First-principles data

With DFT-r2SCAN, we obtain for the (01-18) facet of Sc2NaAsS2 (R-3m) a surface energy per unit area of 0.6 J/m².
With DFT-r2SCAN, we obtain for the (111) surface of TiFeIrAl (F-43m) (no spin) (remark: may be polar) a surface energy per unit area of 3.2 J/m².
With DFT-r2SCAN, we obtain for the (111) facet of L12 Al3Li a surface energy per unit area of 0.8 J/m².
With r2SCAN+rVV10, we obtain for the (010) facet of K4Sr3BiC4O12SeF3 (Pmm2) a surface energy per unit area of 0.1 J/m².
Calculations on the (100) facet of Mo2V2C3 (I4/mmm) with DFT-r2SCAN yield a surface energy per unit area of 1.7 J/m².
Calculations on the (110) facet of WBi2O6 (Pca21) with DFT-r2SCAN (remark: perhaps lowered by a distortion) yield a surface energy per unit area of 0.7 J/m².
With r2SCAN+rVV10, we obtain for the (111) facet of AgTe (Fm-3m) a surface energy per unit area of 0.6 J/m².
With DFT-r2SCAN, we obtain for the (111) facet of Ni3BaP8 (Cmcm) (spin polarization neglected) (remark: perhaps lowered by a distortion) a surface energy per unit area of 0.5 J/m².
With DFT-r2SCAN, we obtain for the (010) surface of Na8Al4Ta3NbO20 (P21/m) a surface energy per unit area of 1.0 J/m².
With DFT-r2SCAN, we obtain for the (001) facet of Ti3LiO4 (C2/m) a surface energy per unit area of 1.1 J/m².
With DFT-r2SCAN, we obtain for the (11-20) surface of Hg3UO6 (R-3) a surface energy per unit area of 0.3 J/m².
Calculations on the (110) facet of MgCuKSiS4 (Pc) (terminated at a different atomic plane) with DFT-r2SCAN yield a surface energy per unit area of 0.3 J/m².
Calculations on the (02-21) facet of ScTmO3 (R-3) with DFT-r2SCAN yield a surface energy per unit area of 1.6 J/m².
With DFT-r2SCAN, we obtain for the (114) facet of Zn2AgBO4 (I-42m) a surface energy per unit area of 1.0 J/m².
Calculations on the (001) facet of Ti8Sc6ZnMgN16 (P222) with DFT-r2SCAN yield a surface energy per unit area of 1.4 J/m².
Calculations on the (105) facet of Ru2YSi2 (I4/mmm) with r2SCAN+rVV10 yield a surface energy per unit area of 2.1 J/m².
Calculations on the (111) facet of Zn4HgPt5 (P4/m) with DFT-r2SCAN yield a surface energy per unit area of 1.4 J/m².
With DFT-r2SCAN, we obtain for the (11-22) facet of Cu2PmBS4 (P3121) a surface energy per unit area of 0.6 J/m².
Calculations on the (210) facet of AuK (Fm-3m) with r2SCAN+rVV10 yield a surface energy per unit area of 0.3 J/m².
Calculations on the (001) surface of Be18Si5C14 (P-4m2) with DFT-r2SCAN yield a surface energy per unit area of 3.4 J/m².
With DFT-r2SCAN, we obtain for the (0001) facet of Al2LiNa5F12 (R3) (remark: perhaps lowered by a distortion) a surface energy per unit area of 0.6 J/m².
With DFT-r2SCAN, we obtain for the (100) facet of WTa2TiTl2O11 (C2/c) (remark: perhaps lowered by a distortion) a surface energy per unit area of 0.7 J/m².
Calculations on the (20-1) facet of TiMnBi2O6 (P1) with r2SCAN+U yield a surface energy per unit area of 0.7 J/m².
With DFT-PBEsol, we obtain for the (100) surface of TiNiPb (P-4m2) (no spin) a surface energy per unit area of 1.7 J/m².